Calculated properties

Crystal & Case & Method & Remark & Result \\
\hline
amorphous AlN & Ir on Al's site & HSE06 hybrid DFT & this method missed its lab check in oxides; a learned potential made the glass & standard deviation over sites of the vertical charge transition level above the VBM, charge +2 to +1 0.31 eV; standard deviation over sites of the vertical charge transition level above the VBM, charge +1 to 0 0.37 eV; standard deviation over sites of the vertical charge transition level above the VBM, charge 0 to +1 0.40 eV; standard deviation over sites of the vertical charge transition level above the VBM, charge 0 to -1 0.39 eV; standard deviation over sites of the vertical charge transition level above the VBM, charge -1 to 0 0.35 eV; standard deviation over sites of the vertical charge transition level above the VBM, charge -1 to -2 0.58 eV \\
non-crystalline O-In-Ga-Zn (14.3 at.% In, 14.3 at.% Ga and 14.3 at.% Zn, balance O) & Mo_In center & HSE06 hybrid DFT & this method missed its lab check; a learned potential made the glass & standard deviation over sites of the vertical charge transition level above the VBM, charge +2 to +3 0.32 eV; standard deviation over sites of the vertical charge transition level above the VBM, charge +1 to +2 0.41 eV; standard deviation over sites of the vertical charge transition level above the VBM, charge 0 to +1 0.29 eV \\
a-Si$_{40}$N$_{40}$O$_{20}$ & N monovacancy & HSE06 hybrid DFT & this method missed its lab check in oxides; a learned potential made the glass & standard deviation over sites of the vertical charge transition level above the VBM, charge 0 to +1 0.53 eV \\
a-Ta$_{28.57}$O$_{71.43}$ & Bi replacing Ta & HSE06 hybrid DFT & this method missed its lab check; a learned potential made the glass & standard deviation over sites of the vertical charge transition level above the VBM, charge -1 to 0 0.22 eV \\
a-Hf$_{16.67}$Si$_{16.67}$O$_{66.67}$ & Ni replacing Hf & HSE06 hybrid DFT & this method missed its lab check; a learned potential made the glass; often inside a band & standard deviation over sites of the vertical charge transition level above the VBM, charge -2 to -3 0.26 eV \\
a-Hf$_{33.33}$O$_{66.67}$ & Co replacing Hf & HSE06 hybrid DFT & this method missed its lab check; a learned potential made the glass; only 2 of 6 sites gave a value & standard deviation over sites of the vertical charge transition level above the VBM, charge -1 to 0 0.00 eV \\
a-Sr$_{20}$Ti$_{20}$O$_{60}$ & Ag in an interstitial position & HSE06 hybrid DFT & this method missed its lab check; a learned potential made the glass; only 3 of 6 sites gave a value & standard deviation over sites of the vertical charge transition level above the VBM, charge +3 to +2 0.34 eV \\
a-Ge$_{33.33}$O$_{66.67}$ & C in an interstitial position & HSE06 hybrid DFT & this method missed its lab check; a learned potential made the glass; only 3 of 6 sites gave a value & standard deviation over sites of the vertical charge transition level above the VBM, charge -1 to 0 0.68 eV; standard deviation over sites of the vertical charge transition level above the VBM, charge -2 to -1 0.53 eV \\